Simulation summary

Within LAK on r2SCAN geometries, bismuth-doped 4H-SiC (P6_3mc) with [Bi_Si] = 3.8×10²⁰ cm⁻³ (0.781% of that sublattice) (neutral dopants periodically arranged on quasi-cubic sites (4 C neighbors, symmetry 3m), undoped lattice constants from r2SCAN, SOC omitted) (remark: not checked against measurements; another form is close in energy, and other methods may prefer it) is found to have a Bi-projected weight of the conduction-band edge of 1.8 % and a CBM exchange splitting ΔE_ex (minority − majority) of 0.004 eV.